DFT results

At the SOGGA level, orthorhombic Ga2Ta3Zr [Fmm2] shows an electronic density of states near the Fermi level (within about 0.2 eV) of 0.486 states/eV per atom. According to TASK, orthorhombic W2VTa [Imm2] (lattice fixed to that of TaNbW2) has an electronic density of states near the Fermi level (within about 0.2 eV) of 0.827 states/eV per atom and an average electron speed at the Fermi level of 4.539 10⁵ m/s.